First-principles data

According to DFT-r2SCAN, B$_3$NP$_2$ in Imm2, orthorhombic has a unit-cell parameter a of 3.009 angstrom, a unit-cell edge length b of 9.035 angstrom, a cell length c of 4.244 angstrom, a mass per unit volume of 3.119 g/cm³, a ⟨d$_{NN}$⟩ of 1.724 angstrom and a shortest center-to-vertex distance in the B coordination polyhedron of 1.584 angstrom. At the optPBE-vdW level, FeNiSi$_2$Zr in I$\bar{4}$m2, tetragonal shows an electronic density of states near the Fermi level (within about 0.2 eV) of 0.625 states/eV per atom, a G$_{VRH}$ of 96.76 GPa, an isotropic Young's modulus in the Voigt–Reuss–Hill (VRH) scheme of 244.8 GPa, a second-order elastic constant C$_{11}$ of 278.3 GPa, a second-order elastic constant C$_{12}$ of 116.9 GPa and a second-order elastic constant C$_{13}$ of 119.1 GPa. According to DFT-HSE06, Cs$_2$Mg$_2$S$_4$Sr in C2/m, monoclinic ((001) plane strained biaxially by -1.6%) has a mean atomic volume of 29.3 Å³/atom. According to PET-MAD-S 1.6+D3(BJ) (machine-learned potential), F$_{12}$MgSb$_2$ in P$\bar{1}$, triclinic has a bulk modulus of 25 GPa. According to WC, KLaO$_2$ in R3m, rhombohedral has a computed smallest direct gap of 4.051 eV. At the rVV10 level, Br$_6$VZr in P$\bar{3}$1m, trigonal shows a maximum local spin moment of 2.384 Bohr magnetons. At the PET-OMat-S (machine-learned potential) level, C$_3$Nb$_2$Ti$_2$ in I4/mmm, tetragonal shows a lowest q = 0 optical phonon frequency ν$_{opt}$ (minus sign if imaginary) of 206.1 1/cm. At the DFT-PBEsol level, Mg3Y3PdSi2 in P-62m (remark: without LO-TO splitting) shows an ω$_{max}$(Γ) of 311 1/cm. According to r2SCAN+D3(BJ)+SOC, TaPd5 in Cmmm (+1.6% biaxial strain in the (010) plane) has an electronic density of states near the Fermi level (within about 0.2 eV) of 0.488 states/eV per atom, a strain-induced change in total energy of 5.869 meV atom⁻¹ and a mean in-plane stress σ$_∥$ (positive = tensile) of 3.856 GPa. At the PBEsol on HSE06 bands + SOC level, BaKP in F$\bar{4}$3m, cubic shows an isotropically averaged electron mobility μ$_e$ at 300 K of 147.6 cm²/Vs. At the DFT-r2SCAN level, Cu$_3$Si in Pmmm, orthorhombic shows an electron-phonon resistivity at 300 K of 7.3 micro-ohm cm. Measurements on Cu3Si (phase not stated) find a resistivity of 53 μΩ cm (film, 293 K). At the PET-OMat-S+D3(BJ) (machine-learned potential) level, AlGa$_3$N$_2$P$_2$ in Cm, monoclinic (+0.75% strain applied along the [010] axis) shows a lowest q = 0 optical phonon frequency ν$_{opt}$ (minus sign if imaginary) of 82.42 1/cm.